DFT results

r2SCAN predicts that a dangling Si bond with mixed Si2O back-bonding and added H, near the interface of Al2O3/SiO2 on Si(001) (0.6 Å deep in Si, interface 1, top SiO2/Si(001) interface) (remark: one site in one model; a lower structure may be missing; the same calculation in HSE06 missed its lab check) has a binding energy (positive = bound) relative to interstitial H located 6.5 Å into the Si, with the Fermi level at the Si valence band maximum of 2.36 eV, an energy released on capture of an interstitial H atom from 6.5 Å inside the Si with the Fermi level midway between the VBM and CBM of Si of 2.74 eV and an energy released on capture of an interstitial H atom from 6.5 Å inside the Si (EC − EF = 0 in Si) of 2.67 eV.